First-principles data

Crystal; Symmetry; Case; Functional; Valence band maximum below the vacuum level [eV]
ordered MgS0.6Te0.4; I-4m2; (100) facet, slab thickness = 8.6 Å; DFT-PBEsol; 5.47
BiPO4; Cmcm; (100) facet, slab thickness = 10.5 Å; WC; 7.33
Cs2O; Pnnm; (001) facet, slab thickness = 10.5 Å; PBEsol+D3(BJ); 1.68
CdGeN2; P3m1; (11-20) facet, slab thickness = 6.6 Å; PW91; 5.07
Si3Ge2Sn; Imm2; (010) surface, 6.0 Å film, hydrogen-capped; PW91; 4.58
CuPt-ordered GaAs0.5Sb0.5; R3m; (11-20) facet, slab thickness = 8.5 Å; DFT-PBE; 4.75
LiO4I; I41/a; sheet, 3 layers; PBEsol+D3; 8.21
CdPbTe2; R-3m; (11-20) facet, slab thickness = 6.7 Å; RPBE; 4.37
ordered Hf0.5Zr0.5Se2; P21/m; (010) facet, slab thickness = 4.0 Å; HSE06@PBE; 6.47
GeSi2; P3m1; (11-20) facet, film thickness: 3.9 Å, termination: H; HSEsol; 5.49
tetragonal GeO2; -; (100) facet, slab thickness = 8.8 Å; PBE+D3(BJ); 8.52
Al2NP; P3m1; (11-20) facet, slab thickness = 3.5 Å; PBE+D3; 5.70